Simulation summary

D019 Ir3W, 300 K by r2SCAN (remark: metallic, and in good metals electrons carry most of the heat; the lattice part leaves out scattering by electrons, so may be too high) => electronic thermal conductivity by Wiedemann Franz at 300 K 41 W/(m K), lattice thermal conductivity 25 W/(m K), isotopically pure lattice thermal conductivity 26 W/(m K), lattice thermal conductivity in 100 nm grains 17 W/(m K), lattice thermal diffusivity 9.1 mm²/s, isochoric heat capacity 2.74 MJ/(m³ K), heat capacity weighted anharmonic linewidth percent of frequency 0.24
beta-MoB (space group Cmcm), at 300 K by r2SCAN (remark: metallic, and in good metals electrons carry most of the heat; the lattice part leaves out scattering by electrons, so may be too high) => electronic thermal conductivity by Wiedemann Franz at 300 K 58 W/(m K), lattice thermal conductivity 42 W/(m K), isotopically pure lattice thermal conductivity 90 W/(m K), lattice thermal conductivity in 100 nm grains 22 W/(m K), lattice thermal diffusivity 14 mm²/s, isochoric heat capacity 2.96 MJ/(m³ K), heat capacity weighted anharmonic linewidth percent of frequency 0.32
PtTe (space group R-3m), at 300 K by r²SCAN+rVV10 (remark: metallic, and in good metals electrons carry most of the heat; the lattice part leaves out scattering by electrons, so may be too high) => electronic thermal conductivity by Wiedemann Franz at 300 K (r2SCAN) 55 W/(m K), lattice thermal conductivity (a) 12 W/(m K), lattice thermal conductivity (b) 12 W/(m K), lattice thermal conductivity (c) 3.4 W/(m K)
hafnium sulfide (Hf2S) (space group P6_3/mmc), 300 K by r2SCAN (remark: metallic, and in good metals electrons carry most of the heat; the lattice part leaves out scattering by electrons, so may be too high) => electronic thermal conductivity by Wiedemann Franz at 300 K 17 W/(m K), lattice thermal conductivity 41 W/(m K), isotopically pure lattice thermal conductivity 45 W/(m K), lattice thermal conductivity in 100 nm grains 19 W/(m K), lattice thermal diffusivity 20 mm²/s, isochoric heat capacity 1.99 MJ/(m³ K), heat capacity weighted anharmonic linewidth percent of frequency 0.21
α-SV3, 300 K by r2SCAN (remark: metallic, and in good metals electrons carry most of the heat; the lattice part leaves out scattering by electrons, so may be too high) => electronic thermal conductivity by Wiedemann Franz at 300 K 3.9 W/(m K), lattice thermal conductivity 11 W/(m K), isotopically pure lattice thermal conductivity 11 W/(m K), lattice thermal conductivity in 100 nm grains 6.2 W/(m K), lattice thermal diffusivity 3.7 mm²/s, isochoric heat capacity 2.89 MJ/(m³ K), heat capacity weighted anharmonic linewidth percent of frequency 0.86
L10 MnPd, 300 K by r2SCAN (remark: metallic, and in good metals electrons carry most of the heat; the lattice part leaves out scattering by electrons, so may be too high) => electronic thermal conductivity by Wiedemann Franz at 300 K (PBEsol) 61 W/(m K), lattice thermal conductivity (a) 14 W/(m K), lattice thermal conductivity (b) 14 W/(m K), lattice thermal conductivity (c) 12 W/(m K)
Ti2InN (space group P63/mmc), at 300 K by r2SCAN (remark: metallic, and in good metals electrons carry most of the heat; the lattice part leaves out scattering by electrons, so may be too high) => electronic thermal conductivity by Wiedemann Franz at 300 K 22 W/(m K), lattice thermal conductivity (a) 24 W/(m K), lattice thermal conductivity (b) 24 W/(m K), lattice thermal conductivity (c) 8.8 W/(m K)
niobium silicide (Nb5Si3) (space group I4/mcm), 300 K by r2SCAN (remark: metallic, and in good metals electrons carry most of the heat; the lattice part leaves out scattering by electrons, so may be too high) => electronic thermal conductivity by Wiedemann Franz at 300 K 29 W/(m K), lattice thermal conductivity 13 W/(m K), isotopically pure lattice thermal conductivity 13 W/(m K), lattice thermal conductivity in 100 nm grains 7.5 W/(m K), lattice thermal diffusivity 5.6 mm²/s, isochoric heat capacity 2.30 MJ/(m³ K), heat capacity weighted anharmonic linewidth percent of frequency 0.63
A15 Mo3Ge (space group Pm-3n), at 300 K by r2SCAN (remark: metallic, and in good metals electrons carry most of the heat; the lattice part leaves out scattering by electrons, so may be too high) => electronic thermal conductivity by Wiedemann Franz at 300 K 48 W/(m K), lattice thermal conductivity 27 W/(m K), isotopically pure lattice thermal conductivity 37 W/(m K), lattice thermal conductivity in 100 nm grains 17 W/(m K), lattice thermal diffusivity 10 mm²/s, isochoric heat capacity 2.55 MJ/(m³ K), heat capacity weighted anharmonic linewidth percent of frequency 0.22
ruthenium silicide (Ru5Si3) (space group Pbam), 300 K by r2SCAN (remark: metallic, and in good metals electrons carry most of the heat; the lattice part leaves out scattering by electrons, so may be too high) => electronic thermal conductivity by Wiedemann Franz at 300 K 9.7 W/(m K), lattice thermal conductivity (a) 3.1 W/(m K), lattice thermal conductivity (b) 3.6 W/(m K), lattice thermal conductivity (c) 4.5 W/(m K)
V2AlC MAX phase (space group P63/mmc), at 300 K by r2SCAN (remark: metallic, and in good metals electrons carry most of the heat; the lattice part leaves out scattering by electrons, so may be too high) => electronic thermal conductivity by Wiedemann Franz at 300 K 40 W/(m K), lattice thermal conductivity 84 W/(m K), isotopically pure lattice thermal conductivity 84 W/(m K), lattice thermal conductivity in 100 nm grains 43 W/(m K), lattice thermal diffusivity 32 mm²/s, isochoric heat capacity 2.65 MJ/(m³ K), heat capacity weighted anharmonic linewidth percent of frequency 0.25 [expt.: thermal conductivity 19 W/(m K) (298 K, lattice part)]
Co-Ru compound Co3Ru (space group P-6m2), 300 K by r2SCAN (remark: metallic, and in good metals electrons carry most of the heat; the lattice part leaves out scattering by electrons, so may be too high) => electronic thermal conductivity by Wiedemann Franz at 300 K (PBEsol) 46 W/(m K), lattice thermal conductivity (a) 9.4 W/(m K), lattice thermal conductivity (b) 9.4 W/(m K), lattice thermal conductivity (c) 6.3 W/(m K)
Hf5Ge3 (space group P63/mcm), at 300 K by r2SCAN (remark: metallic, and in good metals electrons carry most of the heat; the lattice part leaves out scattering by electrons, so may be too high) => electronic thermal conductivity by Wiedemann Franz at 300 K 20 W/(m K), lattice thermal conductivity 8.5 W/(m K), isotopically pure lattice thermal conductivity 8.8 W/(m K), lattice thermal conductivity in 100 nm grains 4.9 W/(m K), lattice thermal diffusivity 4.1 mm²/s, isochoric heat capacity 2.08 MJ/(m³ K), heat capacity weighted anharmonic linewidth percent of frequency 0.62
Ti6O (space group P-31c), at 300 K by r2SCAN (remark: metallic, and in good metals electrons carry most of the heat; the lattice part leaves out scattering by electrons, so may be too high) => electronic thermal conductivity by Wiedemann Franz at 300 K 7.7 W/(m K), lattice thermal conductivity (a) 9.3 W/(m K), lattice thermal conductivity (b) 9.3 W/(m K), lattice thermal conductivity (c) 15 W/(m K) [expt.: Ti6O (phase not stated): thermal conductivity 4.39 W/(m K) (300 to 1100 K)]
Ti (space group P6/mmm), at 300 K by r2SCAN (remark: metallic, and in good metals electrons carry most of the heat; the lattice part leaves out scattering by electrons, so may be too high) => electronic thermal conductivity by Wiedemann Franz at 300 K 13 W/(m K), lattice thermal conductivity 19 W/(m K), isotopically pure lattice thermal conductivity 21 W/(m K), lattice thermal conductivity in 100 nm grains 14 W/(m K), lattice thermal diffusivity 8.5 mm²/s, isochoric heat capacity 2.26 MJ/(m³ K), heat capacity weighted anharmonic linewidth percent of frequency 1.0 [expt.: Ti (hexagonal, P63/mmc): thermal conductivity 21.9 W/(m K) (298 K)]
strontium niobium oxide (SrNb4O6) (space group P4/mmm), 300 K by r2SCAN (remark: metallic, and in good metals electrons carry most of the heat; the lattice part leaves out scattering by electrons, so may be too high) => electronic thermal conductivity by Wiedemann Franz at 300 K 19 W/(m K), lattice thermal conductivity 5.3 W/(m K), isotopically pure lattice thermal conductivity 5.3 W/(m K), lattice thermal conductivity in 100 nm grains 4.6 W/(m K), lattice thermal diffusivity 2.0 mm²/s, isochoric heat capacity 2.60 MJ/(m³ K), heat capacity weighted anharmonic linewidth percent of frequency 2.8
L12 Cu3Ag (space group Pm-3m), at 300 K by r2SCAN (remark: metallic, and in good metals electrons carry most of the heat; the lattice part leaves out scattering by electrons, so may be too high) => electronic thermal conductivity by Wiedemann Franz at 300 K 290 W/(m K), lattice thermal conductivity 3.9 W/(m K), isotopically pure lattice thermal conductivity 3.9 W/(m K), lattice thermal conductivity in 100 nm grains 3.2 W/(m K), lattice thermal diffusivity 1.3 mm²/s, isochoric heat capacity 3.06 MJ/(m³ K), heat capacity weighted anharmonic linewidth percent of frequency 3.4
1T-ZrTe2 (space group P-3m1), at 300 K by r²SCAN+rVV10 (remark: metallic, and in good metals electrons carry most of the heat; the lattice part leaves out scattering by electrons, so may be too high) => electronic thermal conductivity by Wiedemann Franz at 300 K (PBEsol + spin-orbit coupling) 13 W/(m K), lattice thermal conductivity (a) 8.9 W/(m K), lattice thermal conductivity (b) 8.9 W/(m K), lattice thermal conductivity (c) 1.6 W/(m K)
Ni-In compound Ni2In3 (space group P-3m1), 300 K by r2SCAN (remark: metallic, and in good metals electrons carry most of the heat; the lattice part leaves out scattering by electrons, so may be too high) => electronic thermal conductivity by Wiedemann Franz at 300 K 100 W/(m K), lattice thermal conductivity 3.3 W/(m K), isotopically pure lattice thermal conductivity 3.3 W/(m K), lattice thermal conductivity in 100 nm grains 2.5 W/(m K), lattice thermal diffusivity 1.5 mm²/s, isochoric heat capacity 2.26 MJ/(m³ K), heat capacity weighted anharmonic linewidth percent of frequency 2.6
zirconium sulfide (Zr2S) (space group Pnnm), 300 K by r2SCAN (remark: metallic, and in good metals electrons carry most of the heat; the lattice part leaves out scattering by electrons, so may be too high) => electronic thermal conductivity by Wiedemann Franz at 300 K (PBEsol) 6.1 W/(m K), lattice thermal conductivity 7.5 W/(m K), isotopically pure lattice thermal conductivity 7.8 W/(m K), lattice thermal conductivity in 100 nm grains 4.5 W/(m K), lattice thermal diffusivity 3.7 mm²/s, isochoric heat capacity 2.04 MJ/(m³ K), heat capacity weighted anharmonic linewidth percent of frequency 0.68
alpha-NbPd3, 300 K by r2SCAN (remark: metallic, and in good metals electrons carry most of the heat; the lattice part leaves out scattering by electrons, so may be too high) => electronic thermal conductivity by Wiedemann Franz at 300 K 56 W/(m K), lattice thermal conductivity (a) 11 W/(m K), lattice thermal conductivity (b) 11 W/(m K), lattice thermal conductivity (c) 8.9 W/(m K)
monoclinic CoGe, 300 K by r2SCAN (remark: metallic, and in good metals electrons carry most of the heat; the lattice part leaves out scattering by electrons, so may be too high) => electronic thermal conductivity by Wiedemann Franz at 300 K 49 W/(m K), lattice thermal conductivity (a) 3.5 W/(m K), lattice thermal conductivity (b) 5.4 W/(m K), lattice thermal conductivity (c) 4.9 W/(m K)
scandium germanide (Sc5Ge4) (space group Pnma), 300 K by r2SCAN (remark: metallic, and in good metals electrons carry most of the heat; the lattice part leaves out scattering by electrons, so may be too high) => electronic thermal conductivity by Wiedemann Franz at 300 K (PBEsol) 4.6 W/(m K), lattice thermal conductivity (a) 2.5 W/(m K), lattice thermal conductivity (b) 2.6 W/(m K), lattice thermal conductivity (c) 2.5 W/(m K)
tantalum telluride (Ta2Te3) (space group C2/m), 300 K by r²SCAN+rVV10 (remark: metallic, and in good metals electrons carry most of the heat; the lattice part leaves out scattering by electrons, so may be too high) => electronic thermal conductivity by Wiedemann Franz at 300 K (r2SCAN) 3.4 W/(m K), lattice thermal conductivity 4.9 W/(m K), isotopically pure lattice thermal conductivity 5.0 W/(m K), lattice thermal conductivity in 100 nm grains 2.8 W/(m K), lattice thermal diffusivity 3.3 mm²/s, isochoric heat capacity 1.51 MJ/(m³ K), heat capacity weighted anharmonic linewidth percent of frequency 0.98